compound; space group; system; method; remark; result
trigonal Zn2HgS2Te; P3m1, trigonal; constrained to the Cd2HgS2Te lattice; HSE03; -; calculated band-gap energy 0.00 eV
monoclinic ScTaO4; P2_1, monoclinic; +1.5% equibiaxial strain in (100); DFT (PBEsol); -; "unit-cell edge length a 4.945 Å; b-axis lattice constant 5.135 Å; c lattice constant 5.280 Å; density 7.285 g/cm^3; average nearest-neighbor distance ⟨dNN⟩ 2.019 Å; minimum distance from Ta to its nearest neighbors 1.956 Å"
FeCo2; P-6m2; +2.4% biaxial strain in the (0001) plane; DFT (PBEsol); doubtful; "c lattice constant 12.02 Å; distance from cobalt to the furthest atom in its first coordination sphere 2.501 Å; out-of-plane strain ε⊥ for the (0001) orientation -0.026 %"
NbSe2; -; atomically thin sheet; CHGNet 0.3.0 (machine-learned potential); -; in-plane ⟨Y2D⟩ 33.84 N/m
orthorhombic TiWSn4; Fdd2, orthorhombic; -; DFT (PBE); -; electronic DOS in a window of about ±0.4 eV centered on the Fermi energy 0.573 states/eV per atom
TiIrSi2; Pmn21; -; r2SCAN meta-GGA; -; electronic DOS in a window of about ±0.2 eV centered on the Fermi energy 0.481 states/eV per atom
monoclinic ordered PdGe0.5Si0.5; P2_1/m, monoclinic; -; DFT (PBE); -; electronic DOS in a window of about ±0.2 eV centered on the Fermi energy 0.286 states/eV per atom
rhombohedral BiAlO3; R3m, rhombohedral; uniaxial [11-20] strain of +1.5%; HSE06 hybrid DFT; -; calculated direct gap Eg,dir 3.995 eV
TaSnS2Se2; P3m1; -; optB88-vdW; -; calculated band-gap energy 0.00 eV
trigonal LaLuAl2O6; P-3m1, trigonal; +0.75% equibiaxial strain in (11-20); MACE-MPA-0 (machine-learned potential); -; volume per atom 12.5 Å3/atom
VN; Fm-3m; -; RPBE; without LO-TO splitting; highest phonon wavenumber at q = 0 (without LO–TO splitting) 341 cm⁻¹
trigonal Ru2PtAg; P3m1, trigonal; -3% equibiaxial strain in (0001); r2SCAN meta-GGA; -; "unit-cell edge length a 2.665 Å; c lattice constant 27.95 Å; density 14.64 g/cm^3; average nearest-neighbor distance ⟨dNN⟩ 2.629 Å; minimum distance from Ag to its nearest neighbors 2.665 Å; distance from silver to the furthest atom in its first coordination sphere 2.947 Å"